Calculated properties

Crystal; System; Functional; Lowest optical-branch frequency at the BZ center (negative for an imaginary mode) [cm-1]
GaMo₂C MAX phase; +2% isotropic strain within the (0001) plane; HSE; 85.20